First-principles data

According to r²SCAN+rVV10, KTaTe₃ (#194) has a hyperbolic window width ΔE of 0.00 eV, a metric chroma (C*) of 20, a lightness in CIE L*a*b* colour space of 61, an a* (redness/greenness) of 14, a colour coordinate b* of 14 and a lowest principal plasma energy of 1.43 eV.

According to r2SCAN, AuGa (#62) has a hyperbolic window width ΔE of 0.00 eV, a metric chroma (C*) of 0.00, a lightness in CIE L*a*b* colour space of 89, an a* (redness/greenness) of 0.00, a colour coordinate b* of 0.00 and a lowest principal plasma energy of 5.21 eV.

At the r2SCAN level, FeB-type YNi (Pnma) shows a hyperbolic window width ΔE of 0.00 eV, a metric chroma (C*) of 1, a lightness in CIE L*a*b* colour space of 81, an a* (redness/greenness) of 0.00, a colour coordinate b* of 1 and a lowest principal plasma energy of 2.72 eV.

At the r2SCAN level, CaPd₂Si₂ (#139) shows a hyperbolic window width ΔE of 0.00 eV, a lightness in CIE L*a*b* colour space of 81, a lowest principal plasma energy of 5.19 eV, a plasmonic figure of merit −ε′/ε″ at 633 nm of 0.92, a reflectivity at 633 nm of 67 % and a T_vis (daylight, 10 nm thick film) of 44 %.

At the r²SCAN+rVV10 level, CsTh₂Te₆ (#38) shows a hyperbolic window width ΔE of 1.26 eV, a metric chroma (C*) of 6, a lightness in CIE L*a*b* colour space of 61, an a* (redness/greenness) of 5, a colour coordinate b* of -3 and a lowest principal plasma energy of 0.03 eV.

At the r2SCAN level, LuNi₄P₂ (#136) shows a hyperbolic window width ΔE of 0.00 eV, a metric chroma (C*) of 8, a lightness in CIE L*a*b* colour space of 75, an a* (redness/greenness) of 3, a colour coordinate b* of 8 and a lowest principal plasma energy of 2.66 eV.

At the r2SCAN level, SrCd₄ (#139) shows a hyperbolic window width ΔE of 0.00 eV, a metric chroma (C*) of 19, a lightness in CIE L*a*b* colour space of 86, an a* (redness/greenness) of 3, a colour coordinate b* of 19 and a lowest principal plasma energy of 6.06 eV.

According to r²SCAN+rVV10, InTaS2 (P63/mmc) has a hyperbolic window width ΔE of 0.00 eV, a metric chroma (C*) of 7, a lightness in CIE L*a*b* colour space of 65, an a* (redness/greenness) of 0.00, a colour coordinate b* of -7 and a lowest principal plasma energy of 2.59 eV.

At the r2SCAN level, Y₂PtZn (#225) shows a hyperbolic window width ΔE of 0.00 eV, a metric chroma (C*) of 17, a lightness in CIE L*a*b* colour space of 67, an a* (redness/greenness) of 13, a colour coordinate b* of 11 and a lowest principal plasma energy of 4.13 eV.

According to r2SCAN, Li2Sc2Zr2Pt5 (I4/mmm) has a hyperbolic window width ΔE of 0.00 eV, a metric chroma (C*) of 15, a lightness in CIE L*a*b* colour space of 71, an a* (redness/greenness) of 5, a colour coordinate b* of 15 and a lowest principal plasma energy of 1.95 eV.

According to r2SCAN, ThCTe (#12) has a hyperbolic window width ΔE of 0.34 eV, a metric chroma (C*) of 13, a lightness in CIE L*a*b* colour space of 56, an a* (redness/greenness) of 3, a colour coordinate b* of -13 and a lowest principal plasma energy of 1.20 eV.

At the r2SCAN level, Ca₇Mg₆Si₁₄ (#191) shows a hyperbolic window width ΔE of 0.67 eV, a metric chroma (C*) of 7, a lightness in CIE L*a*b* colour space of 72, an a* (redness/greenness) of 1, a colour coordinate b* of -7 and a lowest principal plasma energy of 1.26 eV.

At the r²SCAN+rVV10 level, Lu₅PtTe₄ (#87) shows a hyperbolic window width ΔE of 0.00 eV, a metric chroma (C*) of 2, a lightness in CIE L*a*b* colour space of 65, an a* (redness/greenness) of -1, a colour coordinate b* of -2 and a lowest principal plasma energy of 1.89 eV.

According to r2SCAN, VWP₂ (#194) has a hyperbolic window width ΔE of 0.00 eV, a metric chroma (C*) of 6, a lightness in CIE L*a*b* colour space of 74, an a* (redness/greenness) of 0.00, a colour coordinate b* of 6 and a lowest principal plasma energy of 3.70 eV.

According to r2SCAN, LuIn₃ (#221) has a hyperbolic window width ΔE of 0.00 eV, a metric chroma (C*) of 3, a lightness in CIE L*a*b* colour space of 89, an a* (redness/greenness) of -1, a colour coordinate b* of 3 and a lowest principal plasma energy of 6.69 eV.

According to r2SCAN, Pd2CuIn (I4/mmm) has a hyperbolic window width ΔE of 0.00 eV, a metric chroma (C*) of 4, a lightness in CIE L*a*b* colour space of 80, an a* (redness/greenness) of -1, a colour coordinate b* of 4 and a lowest principal plasma energy of 6.17 eV.

According to r2SCAN, Ni₂HgIn₉ (#191) has a hyperbolic window width ΔE of 0.12 eV, a metric chroma (C*) of 2, a lightness in CIE L*a*b* colour space of 86, an a* (redness/greenness) of 2, a colour coordinate b* of -1 and a lowest principal plasma energy of 2.89 eV.

At the r²SCAN+rVV10 level, ThSnAs (#129) shows a hyperbolic window width ΔE of 0.00 eV, a metric chroma (C*) of 6, a lightness in CIE L*a*b* colour space of 76, an a* (redness/greenness) of -6, a colour coordinate b* of 2 and a lowest principal plasma energy of 4.88 eV.

At the r2SCAN level, CaMgPt2 (P4/mmm) shows a hyperbolic window width ΔE of 0.00 eV, a metric chroma (C*) of 6, a lightness in CIE L*a*b* colour space of 86, an a* (redness/greenness) of 1, a colour coordinate b* of 6 and a lowest principal plasma energy of 5.41 eV.

At the r²SCAN+rVV10 level, Ca₃Mg₂Au₂P₄ (#164) shows a hyperbolic window width ΔE of 0.00 eV, a metric chroma (C*) of 8, a lightness in CIE L*a*b* colour space of 69, an a* (redness/greenness) of -8, a colour coordinate b* of 2 and a solar absorptance of a flat surface of 67 %.

According to r2SCAN, Rh2HfAl (Fm-3m) has a hyperbolic window width ΔE of 0.00 eV, a metric chroma (C*) of 12, a lightness in CIE L*a*b* colour space of 70, an a* (redness/greenness) of 8, a colour coordinate b* of 9 and a lowest principal plasma energy of 4.67 eV.

According to r2SCAN, SrIn (#221) has a hyperbolic window width ΔE of 0.00 eV, a metric chroma (C*) of 10, a lightness in CIE L*a*b* colour space of 79, an a* (redness/greenness) of 8, a colour coordinate b* of -6 and a lowest principal plasma energy of 5.68 eV.

According to r²SCAN+rVV10, Li₂SnBi (#123) has a hyperbolic window width ΔE of 0.98 eV, a metric chroma (C*) of 13, a lightness in CIE L*a*b* colour space of 90, an a* (redness/greenness) of 7, a colour coordinate b* of 12 and a lowest principal plasma energy of 6.21 eV.

At the r2SCAN level, CaAuGa (#62) shows a hyperbolic window width ΔE of 0.00 eV, a metric chroma (C*) of 5, a lightness in CIE L*a*b* colour space of 78, an a* (redness/greenness) of -2, a colour coordinate b* of -4 and a lowest principal plasma energy of 3.23 eV.

At the r2SCAN level, AcSbTe (#64) shows a hyperbolic window width ΔE of 1.18 eV, a metric chroma (C*) of 15, a lightness in CIE L*a*b* colour space of 61, an a* (redness/greenness) of 14, a colour coordinate b* of 4 and a solar absorptance of a flat surface of 55 %.

At the r2SCAN level, Lu₅SbTe₄ (#166) shows a hyperbolic window width ΔE of 0.00 eV, a metric chroma (C*) of 7, a lightness in CIE L*a*b* colour space of 58, an a* (redness/greenness) of 1, a colour coordinate b* of 7 and a lowest principal plasma energy of 4.90 eV.

According to r2SCAN, MgCuGa (Imma) has a hyperbolic window width ΔE of 0.00 eV, a metric chroma (C*) of 2, a lightness in CIE L*a*b* colour space of 88, an a* (redness/greenness) of 0.00, a colour coordinate b* of 2 and a lowest principal plasma energy of 5.71 eV.

At the r2SCAN level, LiMg₂Ga (#194) shows a hyperbolic window width ΔE of 0.00 eV, a metric chroma (C*) of 2, a lightness in CIE L*a*b* colour space of 85, an a* (redness/greenness) of 2, a colour coordinate b* of -1 and a lowest principal plasma energy of 3.66 eV.

According to r2SCAN, CaNiGe (P4/nmm) has a hyperbolic window width ΔE of 0.00 eV, a metric chroma (C*) of 13, a lightness in CIE L*a*b* colour space of 75, an a* (redness/greenness) of -7, a colour coordinate b* of 11 and a lowest principal plasma energy of 2.74 eV.

According to r2SCAN, Li₂ZnGe₃ (#31) has a hyperbolic window width ΔE of 0.00 eV, a metric chroma (C*) of 3, a lightness in CIE L*a*b* colour space of 78, an a* (redness/greenness) of -1, a colour coordinate b* of -3 and a lowest principal plasma energy of 1.25 eV.

According to r2SCAN, KTl₂Bi (#225) has a hyperbolic window width ΔE of 0.00 eV, a metric chroma (C*) of 4, a lightness in CIE L*a*b* colour space of 81, an a* (redness/greenness) of -3, a colour coordinate b* of -1 and a lowest principal plasma energy of 2.17 eV.

At the r2SCAN level, CaMg₂Rh (#63) shows a hyperbolic window width ΔE of 0.00 eV, a metric chroma (C*) of 3, a lightness in CIE L*a*b* colour space of 82, an a* (redness/greenness) of 0.00, a colour coordinate b* of 3 and a lowest principal plasma energy of 3.98 eV.